Calculated properties

Zr2Ti2Se5Te3 (space group P1), As substituting for Te (site 2 of 3), 1 in 9 by HSE06+D3(BJ) (remark: doubtful: it includes the strain energy of another functional's geometry) => substitution energy 1.0 eV
Al3 B2 P5 (space group Imm2) by PBEsol => shear modulus (Hill average) 66.48 GPa, Young's modulus (Hill average) 164.8 GPa, Poisson's ratio (Hill average) 0.239, Vickers hardness (empirical estimate) 10.04 GPa, longitudinal speed of sound in a polycrystal 8.651 km/s, transverse speed of sound in a polycrystal 5.065 km/s
In5AlAs5Sb (space group P3m1), neutral In interstitial, 36-atom cell, from the pure elements by TPSS (remark: doubtful: it includes the strain energy of another functional's geometry) => formation energy 2.2 eV
In2Sb2Se3Te3 (space group C2/m), sheet, 1 layer by r2SCAN+D3(BJ) => density of states within about 0.2 eV of the Fermi level 0.378 states/eV per atom
Al4 Ga1 P1 Sb4 (space group Imm2) by WC => hole mass (harmonic mean over directions) 0.307 m_e
Bi1 I1 Mg1 Sr1 (space group R-3m) by HSE06+D3 => volume 37 Å³ per atom
La4 Sn3 (space group I-43d), substitutional Al impurity at the Sn site, 1-in-12 replacement by r2SCAN+SOC => substitution energy 1.8 eV
chromium pentafluoride (CrF5) (space group C2/c), neutral Cu interstitial, supercell of 36 atoms, under chromium-rich conditions by r²SCAN (remark: doubtful: it includes the strain energy of another functional's geometry) => formation energy -4.1 eV
Nb4W3 (space group Fmmm) by PET-MAD-S 1.6 (machine-learned potential) => volume 17 Å³ per atom
Al7P6As (space group Imm2), neutral Al vacancy (site 2 of 4), 28-atom cell by LDA (remark: doubtful: the moment doesn't fit the electron count, so bands are partly filled on this k-mesh) => computed widest gap near the Fermi level 0.804 eV, computed gap between filled and empty levels 0.000 eV
Al1 Fe1 Ni6 (space group P4/mmm) by MACE-MPA-0 (machine-learned potential) => volume 11 Å³ per atom
Fe1 Ru1 Si1 (space group Cmcm) by PET-OMat-S (machine-learned potential) => bulk modulus 181 GPa
Pd2 Ta1 (space group Immm), substitutional Ti impurity at the Pd site, 1-in-18 replacement by r2SCAN+rVV10 => density of states within about 0.4 eV of the Fermi level 0.638 states/eV per atom
Al1 As5 In6 Sb2 (space group P1), neutral native In interstitial, 28-atom host supercell by r²SCAN => largest shift of a host atom 0.378 Å
Zr3TaSe8 (space group C2/m), sheet, 1 layer by r2SCAN+D3(BJ) => density of states within about 0.2 eV of the Fermi level 0.306 states/eV per atom
As1 Cu3 S4 (space group P-43m), substitutional Ge impurity at the S site, 1-in-16 replacement by r²SCAN => substitution energy 1.5 eV
Au1 Ir2 Mg3 Y3 (space group P-62m), (10-10) facet, film thickness 6.4 Å by r²SCAN => computed band gap 0.0 eV
N1 Ta1 V2 (space group C2/m), (001) facet, film thickness 11.3 Å by PBEsol => surface energy 3.8 J/m²
ordered In0.2Al0.8P (space group I-4), (100) facet, film thickness 4.4 Å by PET-OMat-S (machine-learned potential) => surface energy 1.1 J/m²
Ga2 Pt2 Sc1 Sr1 (space group P-3m1) by r2SCAN+SOC (remark: doubtful: it includes the strain energy of another functional's geometry) => formation energy -1.0 eV per atom
Br1 Cl1 Sr1 (space group P4/nmm), neutral Br-on-Cl antisite, 24 atoms per supercell, pure elements as reference by r²SCAN => formation energy 0.5 eV
Pb3 S4 Sn1 (space group Pmm2), neutral Pb-on-S antisite (site 2 of 3), 32 atoms per supercell, pure elements as reference by vdW-DF-cx (remark: doubtful: it includes the strain energy of another functional's geometry) => formation energy 3.2 eV
Ba2 Ca3 Sr2 (space group P-1), (001) facet, film thickness 17.4 Å by HSE06 (remark: doubtful: it includes the strain energy of another functional's geometry) => surface energy 0.4 J/m²
Au1 Nb1 Pt1 (space group Cmcm), (001) facet, film thickness 11.6 Å by optB88-vdW (remark: doubtful: it includes the strain energy of another functional's geometry) => surface energy 2.1 J/m²
Ge1 Ni5 (space group Cmme), (110) facet, film thickness 4.0 Å by PBEsol => work function 5.1 eV
Al4 As4 In1 P1 (space group Cm) by PET-OMAD-S+D3(BJ) (machine-learned potential) => formation energy -0.3 eV per atom
Be1 Cd3 Se4 (space group P-43m), substitutional Tl impurity at the Cd site, 1-in-12 replacement by r2SCANh (remark: doubtful: the moment doesn't fit the electron count, so bands are partly filled on this k-mesh) => computed widest gap near the Fermi level 0.908 eV, computed gap between filled and empty levels 0.000 eV, net spin moment of the cell 0.749 μB, largest spin moment on one atom 0.154 μB
Ga1 Ti3 Zn2 (space group Cmmm) by r²SCAN => formation energy -0.3 eV per atom
Hf4 Rh3 Ru1 (space group I4/mmm), substitutional Ta impurity at the Hf site, 1-in-16 replacement by r²SCAN => lattice constant a 4.513 Å, lattice constant c 13.39 Å, mean distance from the doped site to its 14 nearest neighbours 2.975 Å, change in volume per atom -0.429 %
In3 Ti2 (space group P4/m) by HSE06 => computed band gap 0.0 eV
Mo1 V4 (space group R-3m), (0001) facet, film thickness 13.0 Å by r²SCAN => density of states within about 0.2 eV of the Fermi level 1.500 states/eV per atom
4H-SnS2 (space group P63mc), Ag substituting for Sn, 1 in 8 by PBEsol+D3 (remark: doubtful: it includes the strain energy of another functional's geometry) => substitution energy 2.7 eV